formula & space group & system & method & result \\
\hline
CuSbS & Pmn21 & - & r2SCAN meta-GGA & shear elastic modulus 23 GPa; Young modulus 64 GPa \\
monoclinic ZrO2 & P21/c & gap: HSE06, wavelength: 589, thickness: 500 & r2SCAN meta-GGA & calculated Kane energy EP of the lowest direct interband transition 0.52 eV \\
AgMg2GaTe4 & I-42m & - & r2SCAN+rVV10 & density 4.81 g/cm³; decomposition energy (negative if stable) 15 meV per atom; energy of cohesion 3.13 eV/atom \\
Rh2InAs & P21/c & - & r2SCAN+rVV10 & shear elastic modulus 60 GPa; Young modulus 160 GPa \\
ReSi & P213 & (201) surface & r2SCAN meta-GGA & surface energy σ 2.61 J/m^2 \\
Ti5Ir3 & P4/mmm & (110) surface & r2SCAN meta-GGA & vacuum work function 4.16 eV \\
DySbO4 & P-1 & temperature: 300, mass of: Sb, mass: 180.9 & Boltzmann equation in r2SCAN, with Sb's mass set to 180.9 & Tr(κph)/3 at T = 300 K from the phonon Boltzmann equation at the r2SCAN level, with one atomic species assigned a different mass 5.62 W/m·K; phonon thermal conductivity κph in the highest-κ direction at 300 K, from the Boltzmann equation with r2SCAN and a modified mass for one element 6.55 W/m·K; lowest directional κL at 300 K (r2SCAN, phonon BTE, mass of one element altered) 4.09 W/m·K; ratio of maximum to minimum directional lattice thermal conductivity at 300 K from the Boltzmann transport equation with r2SCAN and an altered atomic mass for one element 1.60; direction-averaged κL at 300 K without isotope scattering (r2SCAN phonon BTE, modified atomic mass for one element) 5.63 W/m·K; average phonon linewidth-to-frequency ratio at 300 K from the r2SCAN Boltzmann transport equation with the mass of one element modified 1.46 % \\
Hf2Zr3N4 & P-3m1 & - & r2SCAN meta-GGA & density 9.57 g/cm³; decomposition energy (negative if stable) 39 meV per atom; energy of cohesion 7.17 eV/atom; total DOS at the Fermi energy 0.45 per eV per atom \\